DFT results

Within MN15, Zn4Sn4PNAs6 [P1] (remark: doubtful: it includes the strain energy of another functional's geometry) is found to have a formation energy referenced to the C2 phases of Zn2Sn2PAs3 and Zn2Sn2NAs3 of 16.06 meV/atom.